DFT results

[r²SCAN] CuZr₄S₈ (F-43m): contrast of the reflectance between polarisations at 633 nm = 0 points, mean ε2 of the transitions between bands from 800 to 2500 nm = 1.14, mean absorption of a small sphere in water from 700 to 1350 nm = 2.1 μm² per μm³, mean absorption of a small sphere in water from 400 to 700 nm = 13.1 μm² per μm³
[r²SCAN] Zr₆P₂O (C2/m): formation energy = -1.44 eV/atom